vacancy-ordered double perovskite cesium hexabromostannate by DFT-LDA (remark: doubtful: it includes the strain energy of another functional's geometry) -> enthalpy of formation -1.55 eV/atom